Computed values

r2SCAN meta-GGA gives cubic Sn1 Te1 Zr6 in Pm-3 an imaginary part of the interband dielectric function at 3 eV of 14 and an imaginary part of the interband dielectric function at 5 eV of 8.2.